Calculated properties

orthorhombic tridymite (SiO2) in C222_1, (110) slab, 13.1 Å film
functional: GGA-PBE
electron affinity (EA): 4.59 eV
experiment: SiO2 (amorphous): electron affinity 0.9 eV (300 K, approximate)

β-Ge3N4 in P63/m, (0001) surface, 4.7 Å film
functional: GGA-PBE
ionization energy: 6.11 eV

W2MoS3Se3, sheet
functional: r²SCAN
remark: doubtful
ionization energy: 5.53 eV

Zr2TiSnO8 in I-4m2
functional: r²SCAN
conduction-band effective mass: 0.79 m0

Ti2Ga in P63/mmc, (10-10) surface, 11.6 Å film
functional: GGA-PBEsol
density of electronic states g(E) within roughly 0.2 eV on either side of the Fermi level: 1.493 states/eV per atom

ScIn2N3 (100) surface in Cmc2_1, 10.7 Å film
functional: PET-OMat-S+D3(BJ) (machine-learned potential)
E_surf: 1.67 J/m²

Ti3CN2 (001) surface in I4/mmm, 6.4 Å film
functional: WC
remark: doubtful: it includes the strain energy of another functional's geometry
E_surf: 1.36 J/m²

Cs2Pb2I3ClBr2 in Fmmm
functional: SevenNet-0 (machine-learned potential)
incompressibility: 19 GPa

ordered CdS0.5Se0.5 (100) surface in Pmn2_1, 4.2 Å film
functional: GGA-PBEsol
electron affinity (EA): 3.85 eV

2H-SiC, phosphorus substituting for silicon (PSi), under -0.75% of biaxial strain in the (0001) plane, 1 in 18
functional: MACE-MPA-0+D3(BJ) (machine-learned potential)
substitutional energy: 1.14 eV

TaGe2Sb in R3m, (11-20) surface, 3.7 Å film
functional: GGA-PBE
electron affinity (EA): 4.33 eV

Ca3Ag3As2P in P31m, neutral silver self-interstitial (Ag(i)), 27-atom cell, from the pure elements
functional: GGA-PBE
remark: doubtful: it includes the strain energy of another functional's geometry
formation energy E_f: 3.93 eV

ordered In0.25Ga0.25Al0.5N (010) surface in Cm, 4.8 Å film
functional: r²SCAN
E_surf: 2.03 J/m²

GeSi3 in P3m1, Al substituting for Ge, under -1.5% of biaxial strain in the (0001) plane, 1 in 9
functional: r²SCAN
remark: doubtful: it includes the strain energy of another functional's geometry
substitutional energy: 0.75 eV

Mg2Zn2CdO5 in Cm
functional: LDA
V/N: 12.4 Å³/atom

Ca2Bi in I4/mmm
functional: GGA-PBE
enthalpy of formation: -0.78 eV atom⁻¹

InSc2BN4 in Cm, (010) surface, 5.2 Å film
functional: GGA-PBEsol
average nearest-neighbour interatomic distance: 1.781 Å
geometric slab thickness excluding atomic radii: 3.545 Å
shortest interatomic distance: 1.458 Å

GeSi2N4 in P2_1/m, vanadium substituting for silicon (site 1 of 2), 1 in 8
functional: GGA-PBE
remark: doubtful: it includes the strain energy of another functional's geometry
substitutional energy: 1.39 eV

ordered CdS0.25Se0.75 (010) surface in Cm, 8.5 Å film
functional: revPBE+D3(BJ)
electron affinity (EA): 4.00 eV

TaCo2 in Fd-3m, Pt substituting for Co, 1 in 16
functional: GGA-PBEsol
substitutional energy: -0.18 eV

TiNbC2 in R-3m, neutral titanium on the niobium site (TiNb), 28-atom cell, from the pure elements
functional: GGA-PBE
formation energy E_f: -0.51 eV

ordered Zr0.5Ti0.5O2 (100) surface in Pmn2_1, 3.9 Å film
functional: GGA-PBEsol
E_surf: 0.44 J/m²

MoReS4 in Pm
functional: r2SCAN+D3(BJ)-ATM
enthalpy of formation: -0.75 eV atom⁻¹

β-Ga2O3 in C2/m
functional: PBE0@PBE
calculated E_gap: 4.74 eV
experiment: band gap 4.7 eV (β)